[HSE06 hybrid DFT] hexagonal La2O3 (space group P-3m1), Cr_La defect, charge -2, spin 5/2, about C1 symmetry, nucleus: O with 5 La at 2.42 to 2.80 Å, 3.0 Å from the atom with the most spin (remark: this charge is never the stable one; the ground state is unsure): principal ¹⁷O hyperfine value (smallest in size) = -4.21 MHz, principal ¹⁷O hyperfine value (middle in size) = -4.27 MHz, principal ¹⁷O hyperfine value (largest in size) = -8.23 MHz, core-polarization part of the isotropic ¹⁷O hyperfine coupling = 0.91 MHz